Calculated properties

Compound  Case  Method  Remark  Result
reaction in which HF, acting with the H₃O⁺ cation, splits the Ge–O bond of GeF₃–OSi(OH)₃ (a cluster model of germanium silicate) in water  3 extra explicit H2O, [preassociated etchant] = 1 M, associative mechanism  ωB97M-V/C-PCM//B3LYP-D4  this method missed its lab check; no saddle was found, so a constrained structure stands in for it  Gibbs free energy of the first transition state (Ge-F bond formation and H transfer) relative to the separated reactants at 25 °C 30.5 kJ/mol
the aqueous cleavage of the Ge-Ge bond of Ge(GeH3)2F-GeH3 (a cluster model of germanium) by OH⁻  3 further explicit waters, etchant at 1 mol/L, associative path  LC-ωPBE-D3(BJ)/SMD//B3LYP-D4  this method missed its lab check; no saddle was found, so a constrained structure stands in for it  free energy of the Ge–O bond-forming transition state TS1 relative to the isolated reactants at 25 °C 29.6 kJ/mol; Gibbs energy change from the separated reactants to transition state 2 (Ge–Ge bond scission) at 25 °C 93.1 kJ/mol
Si-H bond scission in Si(SiH₃)₂F-H by OH⁻ and N(CH₃)₄⁺ in aqueous solution (model of silicon)  3 extra explicit H2O, [preassociated etchant] = 1 M, associative mechanism  LC-ωPBE-D3(BJ)/SMD//B3LYP-D4  this method missed its lab check; no saddle was found, so a constrained structure stands in for it  Gibbs free energy of the first transition state (Si-O bond formation and H transfer) relative to the separated reactants at 25 °C 22.8 kJ/mol
the aqueous cleavage of the Ga-O bond of Ga(OH)2(H2O)-OSi(OH)3 (a cluster model of a silicate of Ga) by H3PO4  3 further explicit waters, etchant at 1 mol/L, a path on which the metal first binds the new group  LC-ωPBE-D3(BJ)/SMD//B3LYP-D4  this method missed its lab check; in ωB97M-V/SMD it lies below a neighboring minimum, so is no barrier from that side; includes the metal's uptake of water; the metal may hold too few waters; forms with a further bridge, which can be much lower, were left out  Gibbs free energy of the first transition state (Ga-O bond formation and H transfer) relative to the separated reactants at 25 °C -2.4 kJ/mol; TS3 free energy referenced to the free reactants (H transfer, 25 °C) -28.1 kJ/mol